DFT results

Task: estimate the r2SCAN + one-dimensional multiphonon theory with HSE06 coupling result for silver at the silicon position in 3C-SiC (F4̄3m) (overall spin moment 3 μB when the defect charge is 0, 2 μB when it is -1) (remark: the spin is unsure; the carrier changes its orbital on the way; from an extrapolated curve; such values missed their lab check badly, and real capture can be far faster).
Answer: electron-capture cross section of the 0 charge state at 300 K, direct multiphonon process 1e-15 cm²